Simulation summary

1. intermetallic La2HfFe9 [R-3m]: DFT-r2SCAN plasma energy ħω_p 3.19 eV, Fermi-surface rms average of v_F 2.78 ×10⁵ m/s, interconnect figure of merit ρλ 15.3 ×10⁻¹⁶ Ω m², plasma frequency along the direction where it is lowest 3.02 eV, ω_p,max 3.27 eV, product of bulk resistivity and mean free path (ρ_0λ) along the optimal axis 13.3 ×10⁻¹⁶ Ω m²
2. cubic Laves phase NpIr2: DFT-r2SCAN plasma energy ħω_p 3.60 eV, Fermi-surface rms average of v_F 2.76 ×10⁵ m/s, interconnect figure of merit ρλ 11.5 ×10⁻¹⁶ Ω m², transport spin polarization 5 %